LAK on r2SCAN geometries gives an In atom (neighbours O at 2.11, 2.12, 2.13, 2.18, 2.19 and 2.36 Å; nearest metal Zn at 3.12 Å; 7.28 Å from the defect) at an O vacancy holding one H (charge 0; as H on metal; the missing O was bonded to 1 In, 1 Ga and 1 Zn; nearest metals Ga at 2.1 Å, Zn at 2.2 Å, In at 2.5 Å, Zn at 3.0 Å and Zn at 3.5 Å) in non-crystalline In–Ga–Zn oxide with [In]:[Ga]:[Zn] = 4:2:3 (remark: not checked against measurements; a learned potential made the glass; it may ionize in a larger cell; the isotropic part lacks core polarization; this form is never the stable one in HSE06) an isotropic ¹¹⁵In hyperfine coupling of 47.0 MHz, a principal ¹¹⁵In hyperfine value (smallest in size) of 45.7 MHz, a principal ¹¹⁵In hyperfine value (middle in size) of 45.7 MHz and a principal ¹¹⁵In hyperfine value (largest in size) of 49.5 MHz. r²SCAN gives an In atom (neighbours O at 2.02, 2.07, 2.08 and 2.27 Å; H at 2.44 Å; nearest metal Zn at 2.97 Å; 2.26 Å from the defect) at an O vacancy with one H 2.0 Å away (charge 0; as H on metal; the missing O was bonded to 1 In, 1 Ga and 1 Zn; the metals nearest to the vacant site are Ga at 1.7 Å, In at 2.3 Å, Zn at 2.6 Å, Zn at 2.9 Å and Ga at 3.4 Å) in amorphous In-Ga-Zn oxide (In:Ga:Zn = 2:1:1) (remark: not checked against measurements; a learned potential made the glass; this method's Ga and In couplings were 30 to 70% too small in two measured radicals; the isotropic part lacks core polarization; this form is never the stable one in HSE06) an isotropic ¹¹⁵In hyperfine coupling of 97.0 MHz, a principal ¹¹⁵In hyperfine value (smallest in size) of 75.0 MHz, a principal ¹¹⁵In hyperfine value (middle in size) of 77.0 MHz and a principal ¹¹⁵In hyperfine value (largest in size) of 137 MHz. HSE06 on r2SCAN geometries predicts that an In atom (neighbours O at 2.09, 2.10, 2.23 and 2.31 Å; nearest metal In at 3.10 Å; 1.72 Å from the defect) with the most spin in its sphere at an O vacancy holding one H (charge 0; as H on metal; the missing O was bonded to 2 In and 1 Ga; nearest metals In at 1.7 Å, In at 2.1 Å, Ga at 2.9 Å, Zn at 3.0 Å and Ga at 3.1 Å) in amorphous InGaZnO4 of low density (5.53 g/cm³) (remark: not checked against measurements; a learned potential made the glass; it may ionize in a larger cell; this method's Ga and In couplings were 30 to 70% too small in two measured radicals; the isotropic part lacks core polarization; this form is never the stable one in HSE06) has an isotropic ¹¹⁵In hyperfine coupling of 4684 MHz, a principal ¹¹⁵In hyperfine value (smallest in size) of 4585 MHz, a principal ¹¹⁵In hyperfine value (middle in size) of 4588 MHz and a principal ¹¹⁵In hyperfine value (largest in size) of 4880 MHz. LAK on r2SCAN geometries predicts that an In atom (neighbours O at 2.04, 2.07, 2.10 and 2.41 Å; nearest metal Zn at 2.93 Å; 1.41 Å from the defect) at an O vacancy (charge +1; the missing O was bonded to 1 In and 2 Ga; nearest metals In at 1.4 Å, Ga at 2.0 Å, Ga at 2.4 Å, In at 3.3 Å and Zn at 3.5 Å) in non-crystalline In–Ga–Zn oxide with [In]:[Ga]:[Zn] = 2:3:1 (remark: not checked against measurements; a learned potential made the glass; the isotropic part lacks core polarization; this form is never the stable one in HSE06) has an isotropic ¹¹⁵In hyperfine coupling of 1184 MHz, a principal ¹¹⁵In hyperfine value (smallest in size) of 1121 MHz, a principal ¹¹⁵In hyperfine value (middle in size) of 1123 MHz and a principal ¹¹⁵In hyperfine value (largest in size) of 1308 MHz.